First-principles data

| compound | system | method | remark | result |
|---|---|---|---|---|
| AlF2 adsorbed on the Al/Rh termination of RhAl(110) | - | optB88-vdW//rev-vdW-DF2 | the same calculation in rev-vdW-DF2 missed its lab check | ΔEf (vs. Al(s), HF(g), H2(g)) -4.61 eV |
| a-Al2O3 slab with 7.2 surface OH per nm² | bis(ethylcyclopentadienyl)ruthenium adsorbed on a full inhibitor layer of acetylacetone (enol) (bound by Hacac + OH* → C5H7O2* + H2O; 3.6 per nm²), slab cell with a surface area of 1.11 nm² | HSE06-D3(BJ)//r2SCAN+rVV10 | not checked against measurements; crowded by its periodic images; one patch of a glass that a learned potential made; the slab has a lower form | E_ads of the molecule (negative = bound) -0.76 eV |
| clean W(110) | C atom (bonded to O and 2 C, and to 2 W of the surface) of intact adsorbed acetylacetone (enol), adsorbate coverage of 0.88 per nm² | r2SCAN ΔSCF on r2SCAN+rVV10 geometries | its lab check passed, but had no case like this | EB(C 1s) (EF = 0, calibrated to one experimental line) 286.27 eV |
| amorphous Ga-Zn oxide (Ga:Zn = 1:5) | O atom (neighbours Zn at 1.95 Å (which has 4 O), Zn at 1.97 Å (4 O), Zn at 1.99 Å (3 O), Zn at 2.04 Å (4 O); 3.16 Å from the defect) at an O vacancy (charge +1; the missing O was bonded to 1 Ga and 2 Zn; nearest metals Zn at 1.7 Å, Zn at 1.8 Å, Ga at 2.5 Å, Zn at 2.7 Å and Zn at 2.8 Å) | LAK on r2SCAN geometries | a learned potential made the glass; this form is never the stable one in HSE06 | atomic s spin population ρs in the PAW sphere 0.004 electrons; p-orbital spin population in the atom's PAW sphere 0.051 electrons |